Simulation summary

Compound & Space group & System & Method & Remark & Work function [eV] \\
\hline
Ir$_{3}$Rh$_{2}$ & I4/mmm & (110)-oriented surface, thickness t = 5.7 Å & r2SCAN+SOC & - & 5.26 \\
YPdBC & - & (100) film, about 9 Å thick (on the ordered crystal's own axes), with Pt for the outermost Pd & AM05 & - & 3.65 \\
IrSnSe & P2$_{1}$/c & (001)-oriented surface, thickness t = 8.9 Å & optB86b-vdW & - & 4.89 \\
TaNb$_{3}$C$_{2}$ & Pmn2$_{1}$ & (010)-oriented surface, thickness t = 10.9 Å & r2SCAN+SOC & - & 3.30 \\
MgNi5P2 & Immm & (010) surface, 9.6 Å film & BEEF-vdW & - & 4.33 \\
Nb$_{4}$CuGaC$_{2}$ & P$\bar{6}$m2 & (11$\bar{2}$0)-oriented surface, thickness t = 7.8 Å & r2SCAN & - & 3.64 \\
Ca$_{2}$Cu$_{3}$ & - & (10$\bar{1}$0)-oriented film, t ≈ 11 Å, outermost Ca atoms replaced with Eu & HISS & - & 2.81 \\
Zr$_{3}$SiN & Cmcm & (100)-oriented surface, thickness t = 5.1 Å & r2SCAN+SOC & - & 3.31 \\
V4Ru4Ir5 & I4/m & (101) surface, 10.5 Å film & HSE12s & - & 4.56 \\
CaMgAuAl & C2/m & (100)-oriented surface, thickness t = 10.3 Å & r2SCAN & - & 2.41 \\
Au$_{8}$Ag$_{3}$ & C2/m & (100)-oriented surface, thickness t = 13.2 Å & r2SCAN & - & 4.84 \\
Ti$_{3}$Ru$_{2}$Pt & P4/mmm & (101)-oriented surface, thickness t = 11.7 Å & vdW-DF3-opt1 & - & 3.96 \\
FeCoNi$_{3}$ & Cmcm & (001)-oriented surface, thickness t = 13.9 Å & LDA & - & 4.77 \\
Sc$_{2}$TiMnSi$_{2}$ & P$\bar{4}$m2 & (001)-oriented surface, thickness t = 7.0 Å & MS0 & doubtful & 2.67 \\
Cs2IrClBr5 & I4mm & (100) surface, 11.0 Å film & BEEF-vdW & - & 6.12 \\
Ba2Pd6GeAs & R-3m & (11-20) surface, 13.3 Å film & HSE06 & - & 3.73 \\